Within DFT-r2SCAN, oxygen vacancy (V_O) in the vicinity of the SiO2/Si(001) interface (0.0 Å into the Si from interface 1, total charge 0, reaction: Si-Si + H2 → Si-H + H-Si) (remark: one path at one site in one model; the reactants have a lower arrangement; not checked against measurements) is found to have a forward barrier of 1.40 eV. Within RPBE, a regular Si-O bond near the interface of amorphous SiO2 on amorphous InGaZnO4 (0.4 Å into the amorphous InGaZnO4 from interface 1, total charge 0, reaction: among the atoms of Si-O + a free H atom, a step that breaks In-O, In-O and Zn-O and forms In-O, Zn-O, Zn-O and O-H) (remark: one path at one site in one model; a more direct path may be much lower; not checked against measurements) is found to have a forward barrier of 0.13 eV. a regular O atom near the interface of SiO2 on the polar faces of 4H-SiC (0.9 Å into the amorphous SiO2 from interface 1, the Si face, (0001), of 4H-SiC against SiO2, total charge +1, reaction: H in a bond of the channel → H on the interface's O) was studied in DFT-HSE06 (remark: one path at one site in one model; not checked against measurements), where its forward barrier equals 0.58 eV, its reverse barrier equals 1.58 eV and its reaction energy (final less initial state) equals -1.00 eV. Within DFT-r2SCAN, V_O near the a-Al2O3/a-InGaZnO4 interface (1.6 Å into the amorphous InGaZnO4 from interface 2, total charge 0, reaction: the O vacancy + H2 → 2 H on its cations) (remark: one path at one site in one model; not checked against measurements) is found to have a forward barrier of 1.19 eV, a reverse barrier of 0.94 eV and a reaction energy (final less initial state) of 0.25 eV. Within LC-ωPBE, a (Si2Ga)≡N• dangling bond near the Si3N4/polar GaN interfaces (1.1 Å into the amorphous Si3N4 from interface 1, the Ga face, (0001), of GaN against Si3N4, total charge 0, reaction: N• + H2 → N-H + H) (remark: one path at one site in one model; the released atom ends up bonded, not free; an end point may not be fully relaxed; more than one step, with one saddle converged; not checked against measurements) is found to have a forward barrier of 0.17 eV. a threefold-coordinated As with a dangling bond, bonded to one As, one Ga and one In, near the interface of Al2O3 on the As-terminated In0.5Ga0.5As(001) surface (1.4 Å into the In0.5Ga0.5As from interface 2, the lower As-terminated (001) face of In0.5Ga0.5As against Al2O3, total charge -1, reaction: As-H + H in a bond of the channel → bare As + H2) was studied in DFT-HSE06 (remark: one path at one site in one model; the bonds that change differ from those named; not checked against measurements), where its forward barrier equals 1.36 eV, its reverse barrier equals 1.27 eV and its reaction energy (final less initial state) equals 0.09 eV. an O vacancy near the interface of Si4O5N2 on Si(001) (0.3 Å into the amorphous Si4O5N2 from interface 1, total charge 0, reaction: Si-Si + HF → Si-F + H-Si) was studied in DFT-r2SCAN (remark: one path at one site in one model; the reactants have a lower arrangement; not checked against measurements), where its forward barrier equals 0.33 eV and its reaction energy (final less initial state) equals -2.36 eV. Within DFT-HSE06, a threefold-coordinated Si atom (two Si neighbors, one Ge neighbor, one dangling bond) near the interface of nitrided SiO2 on Si0.75Ge0.25(110) strained to the in-plane lattice constant of Si (0.9 Å into the Si0.75Ge0.25 from interface 2, total charge 0, reaction: Si• + H2 → Si-H + H) (remark: one path at one site in one model; the released atom ends up bonded, not free; this method missed its lab check) is found to have a forward barrier of 0.99 eV, a reverse barrier of 0.69 eV and a reaction energy (final less initial state) of 0.30 eV. Within RPBE, host Al-O bond close to the interface of an amorphous Al2O3 film on amorphous InGa3Zn2O8 (1.9 Å into the amorphous Al2O3 from interface 1, total charge 0, reaction: Al-O + H2 → Al-H + H-O) (remark: one path at one site in one model; the bonds that change differ from those named; not checked against measurements) is found to have a forward barrier of 0.92 eV.